DFT results

Within DFT (r2SCAN), the (10-11) surface of La2MgRuO6 (R-3) (ending in Mg over O, from the bulk band edges) is found to have an electron affinity of 1.6 eV.
A (100) slab of CuGeO₃ (P2₁/c, #14) (outermost layer half a layer of O, subsurface half a layer of Ge, half a layer of O and O, from the bulk band edges) was studied in DFT (r2SCAN), where its electron affinity equals 5.5 eV.
A (102) slab of kesterite Cu₂BeSnSe₄ (outermost layer half a layer of Se, subsurface 2 Se, from the bulk band edges) was studied in DFT (r2SCAN), where its electron affinity equals 4.9 eV.
A (100) slab of Y₂MnS₄ (Cmc2₁, #36) (outermost layer Y₂MnS₄, subsurface Y₂MnS₄, from the bulk band edges) was studied in hybrid DFT (HSE06), where its electron affinity equals 4.0 eV.